First-principles data

| formula | functional | shortest Ni(adsorbate)–Ni(surface) bond length [Å] | smallest bond length between O of the adsorbate and Ni of the surface [Å] | length of the Ni–C bond in the adsorbed state [Å] | length of the Ni–N bond in the adsorbed state [Å] | largest C-N bond length inside the adsorbate [Å] | longest carbon-carbon bond length in the adsorbate [Å] |
|---|---|---|---|---|---|---|---|
| Ni(CH3N(CH2)CH2CH(CH3)O) on the Ni(111) surface | rev-vdW-DF2 | 2.29 | 1.98 | 1.89 | 1.94 | 1.49 | 1.53 |